Calculated properties

With r²SCAN+rVV10, we obtain for the band of the O-H stretch of OH bonded to Hf and Ti (one mode per cell) at the reacting site after the step Hf-O-H* + TiCl4 → Hf-O-TiCl3* + HCl (earlier: HfCl4 binds at O-H and loses Cl as HCl, then H2O replaces the grafted group's Cl with OH, releasing HCl (three times)) on (101) surface of α-cristobalite SiO2 with 4.9 Q³ silanols/nm² (A_cell = 1.6 nm²) (remark: such values missed their lab check in r2SCAN+rVV10; the product may have lower forms) a harmonic wavenumber of 3799 cm-1, an anharmonic wavenumber (Morse estimate) of 3611 cm-1 and a harmonic wavenumber with D in place of H of 2766 cm-1.